Calculations on CrFeNi4S8 in F-43m with DFT-r2SCAN (remark: doubtful: it includes the strain energy of another functional's geometry) yield a formation energy from the elements of -0.42 eV/atom.
Calculations on Ga₁₅Ge₂As₁₀Sb₃ in No. 8 (small pair separation) with DFT-PBE yield a theoretical occupied-unoccupied gap of 0.000 eV and a theoretical maximum gap around the Fermi energy of 0.212 eV.
With WC, we obtain for TaLaN₂O(110) in No. 69 (d_slab = 11.2 Å) an EA of 3.48 eV.
Calculations on rock-salt cadmium monoxide(001) (d_slab = 4.8 Å) with optB86b-vdW (remark: doubtful) yield a work function φ of 5.23 eV.
Calculations on a neutral As-on-Al antisite (site 3 of 3) in Ga5Al3As8 in P3m1 (48-atom cell, from the pure elements) with DFT-PBEsol (remark: doubtful: it includes the strain energy of another functional's geometry) yield an energy of formation of 2.15 eV.
With DFT-PBE, we obtain for the (110) surface of CoNiSi4 in I41/amd (3.8 Å film) a work function φ of 4.64 eV.
Calculations on the (001) surface of RbLiF2 in C2/c (7.7 Å film) with HSE06@PBE yield a theoretical band gap of 7.06 eV.
Calculations on the (100) surface of WMoGe2Si2 in C2/m (8.1 Å film) with DFT-PBE yield a surface formation energy of 1.80 J/m².
Calculations on Sn₂Ge₇Si₃ in No. 156 with DFT (LDA) (remark: doubtful: it includes the strain energy of another functional's geometry) yield a formation energy from the elements of 0.09 eV/atom.
Calculations on the (001) surface of rock-salt ZrN in Fm-3m (20.5 Å film) with PBE+rVV10L yield a work function φ of 2.33 eV. Experimentally, ZrN (Fm-3m) has a work function of 3.9 eV.
Calculations on the (110) surface of HfTiC2 in P4/mmm (6.7 Å film) with DFT-PBE (remark: doubtful: it includes the strain energy of another functional's geometry) yield a surface formation energy of 1.65 J/m².
With optB88-vdW, we obtain for Pt₂GeSi(100) in No. 31 (d_slab = 5.5 Å) a theoretical band gap of 0.00 eV.
Calculations on Al₄Y₃LaO₁₂ in No. 229 with DFT-PBE yield a hole effective mass (harmonic mean over directions) of 0.789 m0 and a highest Gamma-point phonon wavenumber of the calculated cell of 782.4 cm⁻¹.
With DFT-PBE, we obtain for α-dititanium trioxide(0001) (d_slab = 4.7 Å) a near-Fermi-level density of states (DOS, window half-width ≈ 0.2 eV) of 0.661 states/eV per atom.
With DFT-PBEsol, we obtain for CuRbBr₃(010) in No. 60 (d_slab = 18.3 Å) (remark: not the ground state) a work function φ of 4.92 eV.
With DFT-PBE, we obtain for Ge substituting for Si in Ag2SiTeO6 in R3 (1 in 4) (remark: doubtful: it includes the strain energy of another functional's geometry) a substitution energy of 2.99 eV.
Calculations on an In-for-Si substitution in SnHf₂SiO₈ in No. 119 (substituted fraction x = 1/4) with DFT-PBEsol yield a total spin magnetic moment of the cell of 0.989 μ_B and a largest atomic spin magnetic moment of 0.087 μ_B.
Calculations on a neutral H interstitial in W2SSeTe2 in P3m1 (24-atom cell, from the pure elements) with LAK (remark: doubtful: it includes the strain energy of another functional's geometry) yield an energy of formation of 1.48 eV.
With DFT (LDA), we obtain for a neutral Mo vacancy in α-MoB2 in P6/mmm (24-atom cell, B-rich) (remark: doubtful: it includes the strain energy of another functional's geometry) an energy of formation of -0.18 eV.
Calculations on In substituting for Mg (site 3 of 3) in Mg5ZnO6 in C2/m (1 in 10) with DFT-PBEsol yield a theoretical maximum gap around the Fermi energy of 2.613 eV and a theoretical occupied-unoccupied gap of 0.000 eV.
Calculations on GaIn₄P₂As₃(11-20) in No. 160 (d_slab = 8.4 Å) with PBE+D3 yield an EA of 3.93 eV.
With DFT-PBEsol, we obtain for rock-salt vanadium(IV) carbide in No. 225 a density ρ of 5.939 g/cc, an average nearest-neighbor distance of 2.065 Å and a mean separation ⟨d⟩ between vanadium and its 6 closest neighbors of 2.065 Å. In experiments on it, the density is 5.8 g/cm³ (given as specific gravity).
Calculations on NbTa₂C₃(010) in No. 71 (d_slab = 6.7 Å) with DFT-r2SCAN (remark: doubtful: it includes the strain energy of another functional's geometry) yield a surface formation energy of 1.59 J/m².
With RPBE, we obtain for WZ aluminium arsenide(11-20) (d_slab = 8.0 Å) an EA of 3.56 eV. In the lab, AlAs (F-43m) shows an electron affinity of 3.5 eV (300 K).
With MACE-MPA-0 (machine-learned potential), we obtain for a neutral vacant Mo site in Ru₇Mo in No. 35 (Mo-rich limit, 32-atom supercell) an energy of formation of 2.97 eV.
With DFT-PBE, we obtain for Pb₃S₂Se in No. 164 a G_Hill of 30.10 GPa, a VRH Young's modulus of 75.53 GPa, a stiffness matrix element C11 of 89.21 GPa, a stiffness matrix element C12 of 26.84 GPa and a stiffness matrix element C13 of 38.17 GPa.
Calculations on Sn4SSe2Te in Pm with DFT (LDA) yield a CBM effective mass of 0.21 m0.
Calculations on the (110) surface of ScAg2 in I4/mmm (5.0 Å film) with DFT-PBE yield an average nearest-neighbor distance of 2.846 Å, a film thickness t from the outermost nuclear positions of 2.477 Å and a min. internuclear distance of 2.846 Å.
Calculations on the (10-10) surface of Li6SbAs in R-3m (6.5 Å film) with DFT-PBEsol yield a theoretical band gap of 0.48 eV.
With DFT-r2SCAN, we obtain for Sn₂Cu₃Ag₃ in No. 6 a formation energy from the elements of 0.08 eV/atom.
Calculations on a sheet of Bi2Te3 in R-3m (2 layers) with PBE+D3(BJ) yield an EA of 4.41 eV. Experimentally, Bi2Te3 (R-3m) has an electron affinity of 5.2 eV.
With revPBE, we obtain for Zn₃HgTe₂Se₂ in No. 8 a CBM effective mass of 0.06 m0.